DFT results

RPBE predicts that MeSH adsorbed on bare Ir(111) (undissociated, 0.98 molecules/nm²) has a min. d(S–Ir), adsorbate S to surface Ir of 2.35 Å.